Computed values

silver sulfide Ag₂S₃ (Fdd2, no. 43) by r²SCAN → volume 20.8 Å³/atom